First-principles data

TM predicts that In3Ga2NSb4 (Imm2) has a DOS within ~0.2 eV of E$_{F}$ of 0.160 states/eV per atom.
HSE06 gives Ga2AlAs3 (F222) (on the lattice of Ga2AlSb3) a calculated bandgap of 0.00 eV.
EV93 gives barium metaniobate (Pmma, no. 51) (-1.6% equibiaxial strain in (010)) (remark: doubtful: the result may have an error that comes from the set-up or the analysis) a CBM effective mass of 0.68 mₑ.
PET-OMat-S (machine-learned potential) gives TaAuGa$_{2}$ (P4/mmm, no. 123) a Hill shear modulus of 39.62 GPa, an E$_{Hill}$ of 108.7 GPa, an elastic tensor component C$_{11}$ of 170.1 GPa, an elastic tensor component C$_{12}$ of 139.3 GPa, an elastic tensor component C$_{13}$ of 116.2 GPa and an elastic tensor component C$_{33}$ of 183.5 GPa.
DD-r2SCANH predicts that C$_{20}$H$_{14}$F$_{4}$O$_{4}$ (P$\bar{1}$, no. 2) has a calculated minimum direct band gap of 5.044 eV.
r2SCAN predicts that Li3MgV2Pd18 (I4mm) has a ΔH$_{f}$ of -0.30 eV/atom.
AM05 predicts that ScCuAl$_{4}$Ge$_{2}$ (R$\bar{3}$m, no. 166) (sheared by +2.4% between the [0001] and [11$\bar{2}$0] axes) has a DOS within ~0.2 eV of E$_{F}$ of 0.196 states/eV per atom.
r2SCAN predicts that BaPt$_{2}$Si (P6$_{3}$/mmc, no. 194) (remark: without LO-TO splitting) has a highest-frequency Γ mode without LO–TO splitting of 291 cm⁻¹.
PBEsol predicts that PrCuO$_{3}$ (R$\bar{3}$c, no. 167) (sheared by +1.12% between the [11$\bar{2}$0] and [0001] axes) has a mean NN distance of 2.021 Å, a shortest Pr nearest-neighbour distance of 2.225 Å and a first-shell Pr bond distance (max.) of 2.231 Å.
r2SCAN gives BaGe3Te4 (Pm) (+1.5% biaxial strain in the (100) plane, other dimensions held) a hole effective mass (harmonic mean over directions) of 0.499 mₑ, a strain energy E$_{s}$ of 2.740 meV/atom and a mean in-plane normal stress in the tension-positive convention of 0.938 GPa.
PBEsol gives MgZnO$_{2}$ (P3m1, no. 156) (uniaxial [11$\bar{2}$0] strain of +3%) a mean atomic volume of 11.9 A^3/atom.
PBEsol gives MgTi$_{2}$Pt$_{4}$Zn (R$\bar{3}$m, no. 166) a mean atomic volume of 15.1 A^3/atom.
As measured, SiC (α, P63mc) has an electron mass of 0.62 m_e (weighted average over directions). PBEsol gives 33R-silicon carbide (R3m, no. 160) a CBM effective mass of 0.48 mₑ.
OFR2 gives InAl$_{3}$N$_{2}$P$_{2}$ (P3m1, no. 156) a ΔH$_{f}$ of -0.51 eV/atom.
HSE06 predicts that Rh$_{2}$ZnNiBi$_{8}$ (I4/mmm, no. 139) has a DOS within ~0.4 eV of E$_{F}$ of 0.293 states/eV per atom.
Experiment gives unstrained Nb (Im-3m) a band gap of 0 eV (a metal, no gap). PBEsol gives Nb (Im-3m) (+1.6% biaxial strain in the (110) plane, other dimensions held) a calculated bandgap of 0.00 eV.
PBEsol predicts that IrNi$_{2}$Cu$_{2}$Al$_{5}$ (P4mm, no. 99) (remark: without LO-TO splitting) has a highest-frequency Γ mode without LO–TO splitting of 410 cm⁻¹.
PBEsol+DMFT gives Ta$_{6}$FeP$_{2}$ (P$\bar{6}$2m, no. 189) a maximum long-time d-shell magnetic moment in the paramagnetic phase of 0.187 μ_B, a largest instantaneous d-shell moment m$_{inst}$ of 1.731 μ_B and a m*/m$_{band}$ of 1.060.
PBEsol+SOC gives CsIrF$_{6}$ (R$\bar{3}$m, no. 166) (uniaxial [0001] strain of -0.75%) a magnetic moment per atom of 0.14 μB/atom.
optB88-vdW gives Pt7Pd2 (P-31m) (remark: doubtful: it includes the strain energy of another functional's geometry) a ΔH$_{f}$ of -0.01 eV/atom.
SevenNet-l3i5 (machine-learned potential) predicts that MgCd$_{7}$O$_{8}$ (Cm, no. 8) has a ΔH$_{f}$ of -1.20 eV/atom.
PET-OMat-S+D3(BJ) (machine-learned potential) predicts that Zn$_{5}$In$_{2}$S$_{8}$ (I$\bar{4}$m2, no. 119) has a frequency of the lowest Γ-point optical mode (negative values denote imaginary frequencies) of 47.81 cm⁻¹.
PBEsol gives Fe12Si5 (R32) a mean atomic volume of 11.2 A^3/atom.
PET-OMat-S (machine-learned potential) gives IrNi$_{4}$ (Immm, no. 71) a mean atomic volume of 11.6 A^3/atom.